An O atom (neighbours Zn at 1.94 Å (which has 4 O), Zn at 2.08 Å (5 O), In at 2.12 Å (6 O)) in amorphous phase of In-Ga-Zn-O with 5:1:6 cation stoichiometry (defect-free, quenched sample 7) was studied in r2SCAN ΔSCF (remark: not checked against measurements; a learned potential made the glass), where its E_B(O 1s) − ⟨E_B(O 1s, defect-free film)⟩ equals -0.52 eV.
Ta_4 cluster on monolayer MoTe2 (lowest form found, unreacted with the surface) was studied in HSE06+D3(BJ)//r2SCAN+rVV10 (remark: the same calculation in r2SCAN+rVV10 missed its lab check; rests on an intact structure that is metastable against reacting with the surface), where its energy gain per atom on clustering of isolated adatoms (positive if clustering is favorable) equals 2.51 eV.
Within ωB97M-V on a saddle from the learned potential OrbMol-v2, the addition RuOF4(g) + SiH2Cl2(g) → Ru(SiH2ClO)ClF4(g) (remark: not checked against measurements; DFT didn't confirm this saddle) is found to have a triplet-path TS energy relative to the isolated reactants (electronic, no ZPE) of 145.3 kJ/mol.
Within r²SCAN, interstitial H at the coincidence interface of Si-terminated NiSi2(111) with O-terminated α-quartz SiO2(0001) (one solute atom per 0.88 nm², matched at 7:4 surface cells, rotated by 19.1°, SiO2 strained by 2.4% and 2.4%) (remark: not checked against measurements; an idealized interface, with no sites tried inside the SiO2; the partner has distorted; the conductor would break within itself first; the bare oxygen-rich face may have a lower form) is found to have a surface segregation energy of an interstitial solute from bulk NiSi2 onto the NiSi2 fracture surface (< 0 when bound) of -2.46 eV.
Within harmonic transition-state theory on r2SCAN+rVV10//rev-vdW-DF2, the elementary step Mo(C6H6)* → Mo* + C6H6* over the (321) facet of molybdenum with oxygen preadsorbed at 16.2 atoms nm⁻² (1.11 nm² cell) (remark: the same calculation in rev-vdW-DF2 missed its lab check on clean surfaces' barriers; an adsorbed state may be short-lived; the surface itself rearranges; the layer rearranges into a higher form than its reference, and a lower one may exist; a lower path may have been missed; only an estimate, as no saddle converged) is found to have a base-10 logarithm of the forward reaction rate constant in s⁻¹ at 200 °C of -9.1, a base-10 logarithm of the forward reaction rate constant in s⁻¹ at 300 °C of -5.2 and a base-10 logarithm of the forward reaction rate constant in s⁻¹ at 400 °C of -2.5.
The complex formed by H in an interstitial position and a lattice vacancy in cubic diamond (C) (charge -2, Cs symmetry, local vibrational mode: the 2nd highest of 2, a bend or wag of H across its bond to C) was studied in r²SCAN (remark: may depend on the cell's size and k-points), where its Δν_harm (¹²C→¹³C, one C at 1.10 Å from defect H) equals -4.9 cm-1.
Within B3LYP-D4/C-PCM, the second saddle point on the path by which water cleaves the Si–O bond of the SiO2 model compound Si(OH)3-OSi(OSiH3)3 in aqueous solution (3 further explicit waters, in pure water, associative path; at this point: H transfer) is found to have an interatomic distance r(Si-O) for the bond to the departing group of 1.775 angstrom and an unsigned wavenumber of the imaginary mode of 351 cm-1.
the gas-phase abstraction WOF4 + GeH3 → WOF3 + GeH3F was studied in r2SCAN-D4//ωB97X-D3(BJ) (remark: the same calculation in ωB97M-V missed its lab check on activation energies; the saddle lies below the separated products; strong spin-orbit coupling is left out), where its activation enthalpy ΔH‡ at 298 K for the doublet pathway from isolated reactants equals 3.6 kJ/mol.
Within rev-vdW-DF2, solid C12H28GeN2O2Se (SMILES CC1(C)C[N+](C)(C)[Ge-]2([Se-])([O]1)[O]C(C)(C)C[N+]2(C)C) (molecular crystal, space group P21/c, 4 formula units per primitive cell) (remark: this method missed its lab check on differences between like compounds; this functional's sublimation energies depend on the pseudopotentials) is found to have a ΔE_sub (static, no vibrations) of 121.0 kJ/mol, an enthalpy of sublimation at 298 K, estimated as the static sublimation energy minus 2RT of 116.1 kJ/mol, a rigid-molecule static sublimation energy (in-crystal molecular geometry) of 124.3 kJ/mol and an intramolecular energy change on going from the crystal conformation to the relaxed gas-phase conformation of -3.3 kJ/mol.
the reaction Ni(CH2CHCH2)* + H* → Ni* + CH3CHCH2* on Ni/Si-terminated NiSi(010) (axes b < a < c) was studied in r2SCAN+rVV10//rev-vdW-DF2 (remark: the same calculation in rev-vdW-DF2 missed its lab check), where its E_TS − E_IS, with the reactants adsorbed separately as the initial state equals 1.10 eV.
Within binary-encounter-Bethe (BEB) theory on G0W0 levels//ωB97X-D3(BJ), gaseous Hf(MeCp)Me (name: methyl(methylcyclopentadienyl)hafnium) (remark: not checked against measurements; spin-contaminated) is found to have a 8 eV total electron ionisation (EI) cross-section of 1.05 Å², a 10 eV total electron ionisation (EI) cross-section of 2.47 Å², a 12 eV total electron ionisation (EI) cross-section of 4.24 Å², a 15 eV total electron ionisation (EI) cross-section of 7.25 Å², a 20 eV total electron ionisation (EI) cross-section of 12.6 Å² and a 30 eV total electron ionisation (EI) cross-section of 19.5 Å².
Within HSE06-D3//r2SCAN+rVV10, WOCl4 adsorbed on the clean m-ZrO2(-111) surface (coverage 0.75 per nm², intact) (remark: not checked against measurements; partly dissociated, with a bond stretched by over 18%) is found to have an adsorption energy, negative when adsorption is favourable of -3.43 eV.